compound  case  method  remark  solute binding energy relative to a substitutional site in bulk NiSi₂, negative if bound [eV]
substitutional Co on the Ni sublattice at the Σ5 (310)/[001] STGB in fluorite NiSi₂  Ni substitutional site, 2.7 Å off the boundary plane, 1 solute/0.92 nm²  r2SCAN meta-GGA  not checked against measurements  0.22
As substitution for Si at the Si-terminated NiSi₂(111) ∥ Ti-terminated TiN(111) CSL interface  solute at an Si site, 1.0 Å from the interface plane, 0.88 nm² of interface per solute atom, matching 7:12 surface unit cells, rotated 10.9°, TiN at -2.8% and -2.8% strain  r2SCAN meta-GGA  not checked against measurements; an idealized interface, with no sites tried inside the TiN  -0.26
P substituting for Ni at the coincidence interface of Si-terminated NiSi2(111) with O-terminated α-quartz SiO2(0001)  solute replacing the most compressed Ni atom, one per 0.88 nm², 7:4 surface-cell coincidence, 19.1° rotation, strain on SiO₂ 2.4% and 2.4%  r2SCAN meta-GGA  not checked against measurements; an idealized interface, with no sites tried inside the SiO2; the partner has distorted; may depend strongly on the coverage  -0.44